First-principles data

1. the gas-phase dissociation AlCl(OH)⁻ → AlCl⁻ + OH: ωB97M-V//ωB97X-D3(BJ) (remark: not checked against measurements) fragmentation energy at 0 K 5.25 eV
2. the gas-phase dissociation InMe3(OMe2)⁺ → InMe3 + Me2O⁺: ωB97M-V//ωB97X-D3(BJ) (remark: not checked against measurements) fragmentation energy at 0 K 2.81 eV
3. the gas-phase dissociation SnF2(NH2)2⁺ → SnF(NH2)2 + F⁺: ωB97M-V//ωB97X-D3(BJ) (remark: not checked against measurements) fragmentation energy at 0 K 12.62 eV
4. gas-phase release of a singly charged oxygen cation from GaOCl⁺ to form GaCl: ωB97M-V//ωB97X-D3(BJ) (remark: not checked against measurements) fragmentation energy at 0 K 6.68 eV
5. gas-phase dissociation SiMe2(SiMe3)⁻ → SiMe(SiMe3) + CH3⁻: ωB97M-V//ωB97X-D3(BJ) (remark: not checked against measurements) fragmentation energy at 0 K 3.98 eV
6. the gas-phase dissociation GeCl2(OH)⁺ → GeCl2⁺ + OH: ωB97M-V//ωB97X-D3(BJ) (remark: not checked against measurements) fragmentation energy at 0 K 4.02 eV
7. the gas-phase dissociation Nb(NtBu)H3⁺ (rearranged) → NbH3 + NtBu⁺ (rearranged): ωB97M-V//ωB97X-D3(BJ) (remark: not checked against measurements; unsure, as CCSD(T) disagrees; the double hybrid and the other functionals disagree; a structure keeps a stray imaginary mode) fragmentation energy at 0 K 4.31 eV
8. gas-phase dissociation SnCl2(NMe2)2⁺ → SnCl(NMe2)2 + Cl⁺: ωB97M-V//ωB97X-D3(BJ) (remark: not checked against measurements) fragmentation energy at 0 K 8.88 eV